Simulation summary

BaCa2MgO8Si2 [#147], Ba 3d5/2 core-level photoemission | hybrid DFT (HSE06) | binding energy relative to the valence band maximum 772.90 eV
NbO5V [#62], V 2p core-level photoemission, reference: vanadium, in space group 229 | DFT (r2SCAN) | binding energy relative to the valence band maximum 514.43 eV | core-level shift (CLS) 2.33 eV | core-level shift in the initial-state approximation 0.52 eV | final-state contribution to the core-level shift 1.81 eV
CuAl3P2Se2 [P-4m2], Cu 2p3/2 core level | hybrid DFT (HSE06) | binding energy relative to the valence band maximum 929.48 eV
InGaN2 [Pmc21], Ga 2p3/2 core level | hybrid DFT (HSE06) | binding energy relative to the valence band maximum 1112.40 eV
α-As2Se3, As 3d5/2 core-level photoemission | hybrid DFT (HSE06) | binding energy relative to the valence band maximum 41.08 eV
CSi [#186], C 1s core-level photoemission, reference: graphite, in space group 194 | DFT (r2SCAN) | binding energy relative to the valence band maximum 281.58 eV | core-level shift (CLS) -2.82 eV | core-level shift in the initial-state approximation -2.68 eV | final-state contribution to the core-level shift -0.14 eV
ordered In0.875Al0.125P [#216], P 2p3/2 core-level photoemission | hybrid DFT (HSE06) | binding energy relative to the valence band maximum 127.69 eV
ordered Sb2Se2.25S0.75 [#2], Se 3d core-level photoemission, reference: 2H-NbSe2, in space group 194 | DFT (r2SCAN) | binding energy relative to the valence band maximum 53.22 eV | core-level shift (CLS) 0.12 eV | core-level shift in the initial-state approximation 0.00 eV | final-state contribution to the core-level shift 0.12 eV